HSE06 gives ordered Sr<sub>0.25</sub>Ca<sub>0.75</sub>AuSb (space group Fmm2) an E<sub>form</sub> of -0.9 eV/atom.
r2SCAN+rVV10+SOC gives BeHgZn2S4 (space group R3m) an E<sub>form</sub> of -0.8 eV/atom.
r2SCAN+rVV10 gives ZrTiPbO2 (space group Cmcm) an E<sub>form</sub> of -2.2 eV/atom.
r2SCAN+SOC predicts that Sn1 Te5 Zn4 (space group I4/mmm) (remark: doubtful: it includes the strain energy of another functional's geometry) has an E<sub>form</sub> of -0.2 eV/atom.
MACE-MPA-0 (machine-learned potential) predicts that Ag1 Ba4 Li3 P4 (space group Imm2) has an E<sub>form</sub> of -0.9 eV/atom.
PET-MAD-S 1.6 (machine-learned potential) predicts that In1 Pt3 (space group P6<sub>3</sub>/mmc) has an E<sub>form</sub> of -0.4 eV/atom.
optB86b-vdW predicts that Al4 Co1 Ir1 Ti4 (space group P-1) (remark: doubtful: it includes the strain energy of another functional's geometry) has an E<sub>form</sub> of -0.5 eV/atom.
PET-OMAD-S (machine-learned potential) gives Cs1 In1 Se2 (space group C2/c) an E<sub>form</sub> of -0.9 eV/atom.